DFT results

## ScPbPI2 (space group P-6m2, no. 187)
r2SCAN+rVV10 results
electron effective mass: 0.89 m_e